Calculated properties

compound; symmetry; case; functional; vacuum work function [eV]; observed
(100)-oriented tetragonal Au1 Zr2 surface; No. 139; 9.9 Å film; LDA; 3.73; -
(100)-oriented tetragonal Bi1 Sn1 surface; No. 119; 12.4 Å film; r2SCAN; 4.08; -
WTiC2; P-6m2; (11-20) surface, 7.2 Å film; RPBE; 4.09; -
(010)-oriented monoclinic ordered Zr₀.₅Ti₀.₅Si₀.₅Ge₀.₅ surface; No. 11; 7.4 Å film; PBE; 3.45; -
(010)-oriented monoclinic ordered Sb₂Se₁.₅Te₁.₅ surface; No. 12; 6.2 Å film; PBEsol; 4.79; -
(001)-oriented monoclinic Au1 Bi2 Pd1 Sn6 surface; No. 3; 11.7 Å film; LDA; 4.12; -
(100)-oriented orthorhombic ordered Ta₀.₂₅Nb₀.₇₅S₂ surface; No. 65; 4.2 Å film; WC; 5.34; -
Ba1 Ge1 Sc1 Si1; -; (010)-oriented film, about 8 Å thick (on the ordered crystal's own axes), with Sn for the outermost Ge; revPBE; 2.19; -
(110)-oriented cubic Cu1 Ga2 surface; No. 225; 10.2 Å film; PBEsol; 4.52; -
TiAl2; I41/amd; (001) surface, 12.1 Å film; PBE; 4.00; -
C40 NbSi2; P6222; (0001) surface, 6.6 Å film; PBE; 4.20; NbSi2 (P6222): work function = 4.19 eV (298 K)
W2Mo; I4/mmm; (001) surface, 9.5 Å film; optB88-vdW; 4.43; -